r²SCAN predicts that CdPt$_{3}$ [Pm-3m] has a density of states within about 0.2 eV of the Fermi level of 0.952 states/eV per atom, a shear modulus (Hill average) of 57.74 GPa, a Young's modulus (Hill average) of 158.7 GPa, an elastic constant C11 of 260.4 GPa, an elastic constant C12 of 185.8 GPa and an elastic constant C44 of 77.37 GPa.
PBEsol predicts that ordered TiGa$_{0.5}$Al$_{0.5}$ [Cmmm] (-1.5% biaxial strain parallel to (100)) has a density of states within about 0.2 eV of the Fermi level of 0.836 states/eV per atom, a mean Fermi velocity of 3.264 10⁵ m/s, an energy relative to the unstrained cell of 6.317 meV/atom and a mean in-plane stress, positive in tension of -3.648 GPa.
PBE predicts that ReNbB [Fmmm] (+1.5% strain applied along the [001] axis) has a density of states within about 0.2 eV of the Fermi level of 0.683 states/eV per atom, an energy relative to the unstrained cell of 3.380 meV/atom and a uniaxial stress, positive in tension of 5.770 GPa.
PBEsol gives LaRu3Si2 [P6/mmm] (+2.4% biaxial strain in the (0001) plane) a density of states within about 0.2 eV of the Fermi level of 0.763 states/eV per atom, an energy relative to the unstrained cell of 5.580 meV/atom and a mean in-plane stress, positive in tension of 1.595 GPa.
PBE predicts that PtCoGe$_{2}$ [P2$_{1}$] has a density of states within about 0.2 eV of the Fermi level of 0.473 states/eV per atom.
r²SCAN predicts that Co2CS [Pmn21] has a density of states within about 0.2 eV of the Fermi level of 0.724 states/eV per atom.
LDA gives Zr$_{2}$Hf$_{3}$C$_{2}$N$_{3}$ [R3m] a density of states within about 0.2 eV of the Fermi level of 0.240 states/eV per atom.
PBE+D3+SOC gives Hg$_{2}$BaAs$_{2}$ [I4/mmm] a density of states within about 0.2 eV of the Fermi level of 0.364 states/eV per atom.